DFT results

With r²SCAN, we obtain for a neutral Tl-site vacancy (VTl) (site 2 of 2) in AuSbTl (Pna21) (24-atom host supercell) an average outward displacement of the defect's nearest neighbors of -0.079 angstrom and a maximum displacement of a host atom from its unrelaxed position of 0.370 angstrom.

With r²SCAN, we obtain for a Ni-for-Cu substitution (NiCu) in AuCuSi2Y2 (P-6m2) (1 in every 4 substituted) an a of 4.181 angstrom, a unit cell dimension c of 7.787 angstrom, a mean dopant-site bond length (CN = 3) of 2.382 angstrom and a relative change in mean atomic volume of -0.657 %.

Calculations on a neutral Zn-site vacancy (VZn) (site 4 of 7) in CaPdZn11 (P-1) (26-atom host supercell) with HSE yield a density of states within about 0.4 eV of the Fermi energy of 0.286 states/eV per atom.

With r²SCAN, we obtain for Mo8NbW2(001) (C2/m) (11.9 Å thick film) a computed Eg of 0.00 eV.

With optB86b-vdW, we obtain for a Se-for-S substitution (SeS) (site 7 of 10) in MoNbS10Ta3 (Cm) (1 in every 30 substituted) (remark: doubtful: it includes the strain energy of another functional's geometry) a ΔE_sub of 0.63 eV.

Calculations on OSrTeZn(11-20) (P63mc) (8.3 Å thick film) with HISS yield an electron affinity (EA) of 1.91 eV.

With optB88-vdW, we obtain for the (110) surface of HfZr2Cu (P4/mmm) (11.1 Å film) (remark: doubtful: it includes the strain energy of another functional's geometry) an E_surf of 1.84 J m⁻².

Calculations on Al2AsSb(010) (Pmc21) (14.4 Å thick film) with optB88-vdW yield an electron affinity (EA) of 4.02 eV.